{"compound": "CrMnPd₁₄", "space_group": "P4/mmm", "method": "DFT-r2SCAN", "mean Bader basin volume (Cr) [Å³]": 10.5, "mean Bader basin volume (Mn) [Å³]": 10.6, "mean Bader basin volume (Pd) [Å³]": 15.5}
{"compound": "Sc₄Zr₂In₃N₃", "space_group": "C2/c", "method": "DFT-r2SCAN", "mean Bader charge (Sc) [e]": 1.57, "mean Bader charge (Zr) [e]": 1.50, "mean Bader charge (In) [e]": -1.08, "mean Bader charge (N) [e]": -2.02}
{"compound": "Sc₅Co₄Pd", "space_group": "P4/mmm", "method": "DFT-r2SCAN", "remark": "metallic, and in good metals electrons carry most of the heat", "bulk over shear modulus": 1.69, "longitudinal sound speed [km/s]": 5.61, "transverse sound speed [km/s]": 3.23, "mean sound speed [km/s]": 3.59, "Debye temperature [K]": 424, "minimum lattice thermal conductivity [W/(m K)]": 1.1}
{"compound": "NaGdGeO4", "space_group": "Pnma", "method": "DFT-r2SCAN", "bulk over shear modulus": 2.09, "longitudinal sound speed [km/s]": 5.33, "transverse sound speed [km/s]": 2.88, "mean sound speed [km/s]": 3.21, "Debye temperature [K]": 395, "minimum lattice thermal conductivity [W/(m K)]": 1.1}